1. Sc2PbSnO6 (R3, No. 146): SG4 elastic Debye temperature 426.2 K
2. Y3Sc5O4 (C2, No. 5): DFT-LDA density of states within about 0.4 eV of the Fermi level 0.763 states/eV per atom
3. Zn2Al3 (R-3m): DFT (r2SCAN) energy of formation 0.03 eV per atom
4. Sc2Co3Al (R-3m, No. 166): hybrid DFT (HSE06) (remark: doubtful: it relaxed to a cell whose proportions differ from the given one's by over 8%) energy of formation -0.09 eV per atom
5. InAl6N7 (R3m, No. 160), uniaxial [0001] strain of +0.5%: r²SCAN+D3(BJ) energy relative to the unstrained cell 0.362 meV/atom, uniaxial stress, positive in tension 2.111 GPa
6. KB2SbO6 (R-3, No. 148): DFT-LDA mean electronic relative permittivity 2.921, long-wavelength refractive index (mean over directions) 1.709, birefringence (extraordinary less ordinary index) -0.211
7. vacancy-ordered double perovskite rubidium hafnium chloride (Fm-3m, No. 225): DFT (r2SCAN) lowest optical phonon at the zone centre (negative if imaginary) 23.99 cm⁻¹
8. Hf2NbGa (P4/mmm, No. 123): DFT (PBEsol) volume 18.6 Å³ per atom
9. In2SnCl2Br2 (C2/m): SCAN+rVV10 energy of formation -0.95 eV per atom
10. Cu3Sb (tricopper antimonide) (P6_3/mmc, No. 194): r²SCAN+SOC density of states within about 0.2 eV of the Fermi level 0.252 states/eV per atom
11. CdCN2 (cadmium cyanamide) (R-3m, No. 166), uniaxial [1-100] strain of +1.5%: PET-OMat-S (machine-learned potential) energy relative to the unstrained cell 0.723 meV/atom, uniaxial stress, positive in tension 1.109 GPa
12. W2N (ditungsten nitride) (P6_3/mmc, No. 194), (0001) in-plane biaxial strain of +1.6%: hybrid DFT (HSE06) lowest optical phonon at the zone centre (negative if imaginary) 27.16 cm⁻¹
13. cubic CaSiO3 perovskite (Pm-3m), +1% uniaxial strain along [001]: HSE06+BSE refractive index at 589 nm with excitons 1.968 [measured: unstrained CaSiO3 (wollastonite, P-1): refractive index 1.63 (at 589 nm)]
14. CaAs2O6 (P-31m, No. 162): DFT-LDA volume 11.2 Å³ per atom
15. Ba2ZrPtO6 (Fm-3m): r²SCAN-L (remark: doubtful) mean electron mass 0.43 electron masses
16. Nb5Cr (P4/mmm, No. 123): DFT (PBEsol) lowest optical phonon at the zone centre (negative if imaginary) 35.53 cm⁻¹